First-principles data

When cleavage on the (311) plane of CeO2 (Fm-3m) (fluorite-type structure, cut between atomic planes 0.82 Å apart, with O outermost on both sides) is calculated with DFT (r2SCAN), the normal traction T_n at rigid opening δ = 1.05 Å is 27.3 GPa, the normal traction T_n at rigid opening δ = 1.4 Å is 21.0 GPa, the normal traction T_n at rigid opening δ = 1.9 Å is 13.2 GPa, the normal traction T_n at rigid opening δ = 2.6 Å is 6.30 GPa and the normal traction T_n at rigid opening δ = 3.6 Å is 2.08 GPa.
We ran DFT (r2SCAN) on cleavage along a (111) plane doped with Ni at Ir sites in Ir (iridium) (Fm-3m) (nickel sheet concentration 3.91/nm², equivalent to 1 in every 4 primitive planar cells, neutral supercell, split at an interlayer distance of 2.22 Å) (remark: r2SCAN probably overstates the clean faces' magnetism) and found that its normal traction T_n at rigid opening δ = 0.25 Å is 35.8 GPa, its normal traction T_n at rigid opening δ = 0.45 Å is 41.5 GPa, its normal traction T_n at rigid opening δ = 0.65 Å is 38.4 GPa, its normal traction T_n at rigid opening δ = 0.9 Å is 30.3 GPa, its normal traction T_n at rigid opening δ = 1.4 Å is 15.8 GPa and its normal traction T_n at rigid opening δ = 2.2 Å is 4.70 GPa.
We ran DFT (r2SCAN) on mode I cleavage on (101) in Ga2O3 (gallium oxide) (C2/m) (β-Ga2O3 structure, b < c < a, β = 104°, corrugated cleavage with an interlock depth of 1.27 Å, both surfaces Ga-terminated) (remark: this cut was chosen for its relaxed work, and a flat one may break fewer bonds) and found that its normal traction T_n at rigid opening δ = 1.4 Å is 18.3 GPa, its normal traction T_n at rigid opening δ = 1.9 Å is 9.11 GPa, its normal traction T_n at rigid opening δ = 2.6 Å is 2.63 GPa and its normal traction T_n at rigid opening δ = 3.6 Å is 0.48 GPa.
When cleavage along a (100) plane doped with Ag at Cu sites in Cu (copper) (Fm-3m) (silver sheet concentration 3.92/nm², equivalent to 1 in every 4 primitive planar cells, neutral supercell, split at an interlayer distance of 1.79 Å) is calculated with DFT (r2SCAN), the normal traction T_n at rigid opening δ = 0.25 Å is 16.3 GPa, the normal traction T_n at rigid opening δ = 0.45 Å is 20.8 GPa, the normal traction T_n at rigid opening δ = 0.56 Å is 21.4 GPa, the normal traction T_n at rigid opening δ = 0.65 Å is 21.0 GPa, the normal traction T_n at rigid opening δ = 0.9 Å is 18.5 GPa and the normal traction T_n at rigid opening δ = 1.4 Å is 11.6 GPa.
We ran DFT (r2SCAN) on cleavage along a (111) plane doped with Co at Rh sites in Rh (rhodium) (Fm-3m) (cobalt sheet concentration 4.0/nm², equivalent to 1 in every 4 primitive planar cells, neutral supercell, split at an interlayer distance of 2.19 Å) (remark: r2SCAN probably overstates the clean faces' magnetism) and found that its normal traction T_n at rigid opening δ = 0.25 Å is 28.5 GPa, its normal traction T_n at rigid opening δ = 0.45 Å is 34.0 GPa, its normal traction T_n at rigid opening δ = 0.65 Å is 32.2 GPa, its normal traction T_n at rigid opening δ = 0.9 Å is 26.6 GPa, its normal traction T_n at rigid opening δ = 1.4 Å is 14.8 GPa and its normal traction T_n at rigid opening δ = 2.2 Å is 5.10 GPa.